Calculated properties

sinoite (Si2ON2), temperature: 300, grain: 20 by Boltzmann equation in PET-MAD, on a structure that the potential relaxed and DFT didn't => off-diagonal fraction κOD/κL at 300 K (phonon Boltzmann transport, MLFF) 0.31 %, relative contribution of four-phonon processes to the scattering of heat-carrying modes at 300 K, from the Boltzmann transport equation with a machine-learned potential 8.0 %, phonon mean-free-path at a normalised accumulated thermal conductivity of 0.5 at 300 K (Peierls–Boltzmann equation, ML interatomic potential) 175.4 nm, lattice thermal conductivity along the a axis at 300 K from the Boltzmann transport equation with a machine learning interatomic potential 69.77 W/m-K, phononic thermal conductivity κph parallel to the crystallographic b axis at 300 K from the BTE with a machine learning potential (MLP) 81.42 W/m-K, κL along c at 300 K (MLIP-BTE) 82.84 W/m-K
tetragonal Y5AlTe4 (space group No. 87) by r²SCAN => current spin polarization (I_maj − I_min)/(I_maj + I_min) 0.00 %, ωp,min over all directions 3.22 eV, maximum plasma frequency over all directions 3.82 eV, ρλ figure of merit 25.8 10⁻¹⁶ Ω m², resistivity times electron mean free path along the axis where the product is smallest 21.2 10⁻¹⁶ Ω m², highest ρλ among the transport axes 28.9 10⁻¹⁶ Ω m²
Mg3Se4O10Cl2 (space group C2/m) by r²SCAN+U => formation energy per atom -1.61 eV per atom
trigonal ZrTiInN (space group No. 164) by r²SCAN (remark: without scattering by electrons; metallic, and in good metals electrons carry most of the heat; the lattice part leaves out scattering by electrons, so may be too high) => lattice thermal conductivity along the a axis at 300 K from the Boltzmann transport equation with r2SCAN 17.66 W/m-K, lattice thermal cond. κ_latt ∥ b (T = 300 K, r2SCAN, Boltzmann eq.) 17.66 W/m-K, c-axis lattice thermal conductivity at 300 K from the Boltzmann transport equation with r2SCAN 6.45 W/m-K, Tr(κL)/3 of the isotopically pure material at 300 K (BTE, r2SCAN functional) 14.95 W/m-K, lattice thermal conductivity along the most conductive direction at 300 K (BTE, r2SCAN) 17.66 W/m-K
tetragonal Ga4GeSb2Te (space group No. 121), carriers: holes by HSE06 => minimum effective mass of holes over all directions at the HSE06 level 0.27 mₑ, HSE06-calculated hole mass mh along the highest-mass direction 0.31 mₑ, assured valence-band density of states effective mass at the HSE06 level 0.27 mₑ, Nv*K* for holes (HSE06) 0.9, assured HSE06 complexity factor for holes 0.9, minimum vertical separation between the two highest valence bands near the VBM (HSE06) 0.05 eV
triclinic Cu2GaAlSeS3 (space group No. 1) by HSE06 => theoretical smallest valence-to-conduction band separation at the same k-point 2.38 eV
Zn3Te2Se (space group Cc), (33-1) surface by r²SCAN+rVV10 => surface energy 0.47 J m-2
pyrochlore Y2Hf2O7 (space group Fd-3m) by DD-r²SCANH with spin-orbit coupling => theoretical bandgap energy 5.73 eV
rocksalt ScP by r²SCAN => magnetic moment 0.00 Bohr magnetons per atom
trigonal CaBe2As2 (space group No. 164) by r²SCAN => lattice thermal conductivity along the most conductive direction at 300 K (BTE, r2SCAN) 30.90 W/m-K
rhombohedral YScS2 (space group No. 166) by anisotropic Eliashberg theory in r²SCAN => Tc within anisotropic Migdal-Eliashberg theory at the r2SCAN level 6.8 K
AlB2-type YbSi2 by r²SCAN => volume per atom 18.3 Å3/atom
Cu2In2SiS6 (space group Cc), (111) surface by r²SCAN+rVV10 (remark: may be polar) => surface energy 0.56 J m-2
anti-ThCr2Si2-type La2BiO2 by r²SCAN, for the best-conducting or the mean polarisation => lowest plasmon excitation energy (polarization-averaged or polarized along the best-conducting direction) 2.02 eV
NaLiZnS2 (space group P3m1) by Boltzmann equation in r²SCAN+rVV10 => wave-like tunneling fraction of the lattice thermal conductivity at 300 K from the Boltzmann transport equation with r2SCAN 2.77 %, κph anisotropy ratio (max/min, 300 K, r2SCAN-BTE) 2.10, κ_lat along the lowest-conductivity axis (T = 300 K, BTE, r²SCAN) 2.13 W/m-K, average frequency-normalised phonon linewidth at 300 K (Boltzmann transport, r2SCAN) 2.39 %, lattice thermal conductivity (κxx + κyy + κzz)/3 at 300 K (r2SCAN, BTE) 3.68 W/m-K, average κ_lat (r2SCAN+vdW, 300 K, grain size 50 nm) 2.3 W/m-K
orthorhombic CuAlTeS (space group No. 24) by MPB, on r²SCAN with the gap of HSE06 => minimum pitch between two waveguides at 1310 nm 1271 nm
scheelite-type SrMoO4, temperature: 300 by Boltzmann equation in the hybrid HSE06 => mean phonon thermal conductivity at 300 K from Boltzmann transport with the HSE06 hybrid functional 3.04 W/m-K, HSE06-BTE phonon thermal conductivity at 300 K, minimised over all directions 2.75 W/m-K, anisotropy factor κ_lat(max)/κ_lat(min) at T = 300 K from the BTE with the HSE06 hybrid functional 1.16, mean frequency-normalised phonon linewidth at 300 K from HSE06 Boltzmann transport 2.26 %, relative weight of the Wigner coherence term in κ_lat at 300 K (BTE with the HSE06 hybrid functional) 9.43 % [experimental value: thermal conductivity = 4 W/(m K) (tetragonal, single crystal, along a, 300 K)]
B20 CoSi, (210) facet, no spin by r²SCAN => surface energy 2.29 J m-2
cubic La4AuTe3 (space group No. 221), temperature: 300 by Boltzmann equation in the hybrid HSE06 => mean frequency-normalised phonon linewidth at 300 K from HSE06 Boltzmann transport 1.34 %, relative weight of the Wigner coherence term in κ_lat at 300 K (BTE with the HSE06 hybrid functional) 5.80 %
rhombohedral Tl2BaO2 (space group No. 166) by BSE on r²SCAN => X-ray linear dichroism (XLD) at the oxygen K edge 1.29 Mb, BSE depth of the lowest-energy O K-edge XAS peak below the CBM 0.0 eV
Gd4Te7 (space group Pban) by r²SCAN => volume per atom 30.8 Å3/atom
Tl2Cu2SnTe4 (space group Fmm2) by Boltzmann equation in the hybrid HSE06 => HSE06 average phonon linewidth-to-frequency ratio at 300 K 16.1 %
rhombohedral Sc6Mg3O (space group No. 166) by r²SCAN => mass per unit volume 2.79 g/cm3, decomposition energy (negative if stable) 82 meV/atom, cohesive energy 3.81 eV per atom, total DOS at the Fermi energy 0.85 per eV per atom
Zn2OS (space group I-42d) by HSE06 => theoretical bandgap energy 2.56 eV [experimental value: ZnO0.5S0.5 (alloy): band gap = 2.6 eV (film)]